First-principles data

Ta₂V₃Re₆Si (Amm2)
functional: r2SCAN meta-GGA
density of states within about 0.4 eV of the Fermi level: 0.422 states/eV per atom
energy of mixing from V5Re6Si and Ta5Re6Si in the Cmmm structure: 41.06 meV/atom

NbMo₄SSe₉, neutral antisite molybdenum on the selenium sublattice (site 2 of 5) in a sheet, 30-site supercell
functional: r²SCAN+SOC
density of states within about 0.4 eV of the Fermi level: 0.105 states/eV per atom

TiVO₄ (Pmc2₁)
functional: GGA-PBEsol
density of states within about 0.4 eV of the Fermi level: 0.240 states/eV per atom
spin polarisation near the Fermi level: 68.65 %
largest spin moment on one atom: 0.954 μB

Ta₃W₂Mo₂P₇ (P3m1), manganese dopant on a tungsten site (site 1 of 2), substituted fraction x = 1/6
functional: r2SCAN meta-GGA
density of states within about 0.4 eV of the Fermi level: 0.352 states/eV per atom